First-principles data

| Compound | Symmetry | Functional | Remark | Magnetic moment [μ_B/atom] |
|---|---|---|---|---|
| La4Te3Zn | Cmmm, no. 65 | rev-vdW-DF2 | - | 0.00 |
| Ge5SeY8 | I-4, no. 82 | r²SCAN | - | 0.14 |
| ordered CdSe0.5S0.5 | P3m1, no. 156 | HSEsol | - | 0.00 |
| C2GaTi4 | Cmcm, no. 63 | r2SCAN+rVV10 | - | 0.00 |
| CeF5Li | I4_1/a, no. 88 | r2SCAN+rVV10 | - | 0.00 |
| Sr3MgGeN4 | Pnna | HSE06 | - | 0.00 |
| GaLuO4Zn | P2/m, no. 10 | r²SCAN | - | 0.00 |
| Cd2CuF5 | Cmcm, no. 63 | r2SCAN0 | - | 0.00 |
| Ba2HgO2Cl2 | C2/m | HSEsol | - | 0.00 |
| AlFeO6Sr2 | P4/mmm, no. 123 | r²SCAN | - | 0.37 |
| AgZnCl3 | C2/c | r2SCAN+rVV10 | - | 0.00 |
| Mn3Nb2Ni | P6_3/mmc, no. 194 | r²SCAN | - | 0.00 |
| WCrB2 | Amm2 | r²SCAN | - | 0.00 |
| Rh3Zn4 | R-3, no. 148 | r²SCAN | - | 0.00 |
| gamma titanium monoaluminide | - | r²SCAN | the magnetic order is undecided | 0.00 |
| Cu2InAlSe4 | I-4 | r2SCAN+rVV10 | - | 0.00 |
| half-Heusler BiCuMg | F-43m, no. 216 | PBEsol | - | 0.00 |
| CoCuGe2Mn | Pmma, no. 51 | r²SCAN | - | 0.00 |
| Ba2IrO5 | Pnma, no. 62 | r²SCAN | - | 0.00 |
| Ta11W5 | Pm, no. 6 | r2SCAN+rVV10 | - | 0.00 |
| Hf2BN | Cmcm | r²SCAN | - | 0.00 |
| MgNiIr | Imma | r²SCAN | the magnetic order is undecided | 0.02 |
| ramsdellite titania | Pnma, no. 62 | r2SCAN+rVV10 | - | 0.00 |
| AgHf2Re | P4/mmm, no. 123 | r2SCAN+rVV10 | - | 0.00 |
| rock-salt yttrium(II) oxide | - | r²SCAN | - | 0.00 |
| CsNdZnTe3 | Cmcm | r2SCAN+rVV10 | 4f moments left out | 0.00 |
| CsF6GaZn | Imma, no. 74 | r2SCAN0 | - | 0.00 |
| Al4C4Si | P6_3mc, no. 186 | r2SCANh | - | 0.00 |
| Sn2Te3 | Pnma, no. 62 | HSE06 | - | 0.00 |
| CdZnAlSbTe2 | Cm | r²SCAN | - | 0.00 |
| Bi8K2Se13 | C2/m, no. 12 | r2SCAN+rVV10 | - | 0.00 |
| B2 CoAl | Pm-3m | PBEsol | - | 0.00 |